InSn3Te4 (P4/mmm, No. 123) by G0W0@r2SCAN -> G0W0 band narrowing at the Fermi level (r2SCAN starting point) -3 %, occupied quasiparticle bandwidth from one-shot GW on r2SCAN 8.34 eV, G0W0 quasiparticle weight at the Fermi level (r2SCAN starting point) 0.731
Mo3Al2GeSi3 (I4mm, No. 107) by r2SCAN+rVV10 -> magnetic moment 0.00 μB/atom
tetragonal SrSnO3 (I4/mcm) by r2SCANh (remark: without LO-TO splitting) -> highest-frequency Γ mode without LO–TO splitting 793 cm^-1
Hf3Sn(112) (I4/mmm, No. 139) by r2SCAN -> work function Φ 4.13 eV